Ti2W3 (Fmmm), -1.5% biaxial strain in the (010) plane by PBE+D3(BJ) -> electronic DOS in a window of about ±0.2 eV centered on the Fermi energy 1.075 states/eV per atom, elastic strain energy 8.100 meV per atom, ⟨σ_∥⟩ (tension positive) -5.700 GPa
C1b MnPtSn, (111) in-plane biaxial strain of +2% by LAK -> magnetic moment 1.26 μB/atom [measured: unstrained MnPtSn (F-43m): saturation moment per atom = 1.17 μB (ground state)]
ordered In1.5Ga0.5O3 (#146) by DFT-PBEsol -> lattice constant a 5.392 Å, lattice parameter c 14.23 Å, mass per unit volume 7.092 g/cm³, mean nearest-neighbour distance 2.050 Å, smallest first-neighbour distance of indium 2.111 Å, maximum distance from In to its first-shell neighbors 2.277 Å
S5 Ta1 V1 (#6) by DFT-PBE (remark: doubtful: it includes the strain energy of another functional's geometry) -> heat of formation -0.50 eV atom⁻¹
HfNiGe2 (Pmc21), +1% biaxial strain in the (001) plane by DFT-PBE -> volume per atom 16.7 Å³ per atom
As3 Ga2 In1 (#44), at 0.5 GPa by GFN1-xTB (tight binding) -> volume per atom 24.2 Å³ per atom
Au3In2Bi (C2/m) by PET-OMat-S (machine-learned potential) (remark: without LO-TO splitting) -> highest-frequency Γ mode without LO–TO splitting 129 cm-1
Al1 Cr4 Cu1 S8 (#216), (001) in-plane biaxial strain of -0.75% by DFT-PBE -> magnetic moment 0.86 μB/atom